Simulation summary

Task: estimate the GGA-PBEsol result for a neutral Mg vacancy (site 2 of 2) in Mg2PbMnO6 [R3] (40-atom cell).
Answer: total magnetic moment per cell 10 μ_B and maximum local spin moment 2.279 μ_B

Task: estimate the r2SCAN+rVV10 result for ε-HFeO2 [Pmn21, no. 31].
Answer: maximum local spin moment 4.193 μ_B
In the lab, HFeO2 (α (goethite), Pnma) shows an ordered moment of 4 μB (for Fe).

Q: What does r2SCAN meta-GGA give for Sr2ZnGa4Ge3 [P-4m2]?
A: The a-axis lattice constant is 4.614 Å and the unit-cell parameter c is 10.07 Å.

Q: What does r2SCAN meta-GGA give for a neutral In-on-Mg antisite (site 4 of 4) in Sr2Mg5In3 [P-4m2] (30-atom cell, from the pure elements)?
A: The formation energy is -0.92 eV.

Task: estimate the r2SCAN meta-GGA result for the (100) facet of Fe4Ni5 [I4/mmm, no. 139] (11.3 Å film).
Answer: total magnetic moment per atom 1.72 μB per atom

Q: What does LAK give for C substituting for O in IrO2 [P42/mnm] (12.5% C)?
A: The D(E) averaged from about 0.4 eV below to about 0.4 eV above EF is 0.441 states/eV per atom.

Task: estimate the rVV10 result for Al_Nb in 2H-niobium diselenide (1 in 8) (remark: doubtful: the cells may differ in a second way, such as a distortion that only some of them made, so their differences needn't come from the stated change).
Answer: substitution energy E_sub 2.06 eV

Task: estimate the r2SCAN meta-GGA result for Se_S (site 1 of 2) in Sc6Ge2PS3 [P-1, no. 2] (1 in 9).
Answer: D(E) averaged from about 0.4 eV below to about 0.4 eV above EF 0.231 states/eV per atom

Q: What does r2SCAN+rVV10 give for neutral Se_i in TaWSe4 [P-6m2, no. 187] (24-atom cell, from the pure elements) (remark: doubtful: the cells may differ in a second way, such as a distortion that only some of them made, so their differences needn't come from the stated change)?
A: The formation energy is 2.59 eV.

Q: What does GGA-PBEsol give for Cu8Al3 [C2/m, no. 12]?
A: The B0 is 151 GPa.

Q: What does GGA-PBEsol give for a (100) slab of Au8Ag3 (about 13 Å thick ({510} on the underlying cubic axes), with Pt for the outermost Au)?
A: The workfunction is 5.14 eV.

Task: estimate the r2SCAN meta-GGA result for Al_As (site 2 of 2) in Ca8As5S [I-4, no. 82] (1 in 10).
Answer: a-axis lattice constant 8.912 Å, unit-cell parameter c 9.062 Å and atomic volume change ΔΩ/Ω0 2.802 %